Calculated properties

## monoclinic PtNi3 (#12), no spin
r2SCAN results
remark: doubtful
density of states within about 0.4 eV of the Fermi level: 1.909 states/eV per atom